Simulation summary

When TaRhNiMn (I-4m2) is calculated with r2SCAN, the density of states within about 0.4 eV of the Fermi level is 0.658 states/eV per atom and the largest spin moment on one atom is 3.772 μB.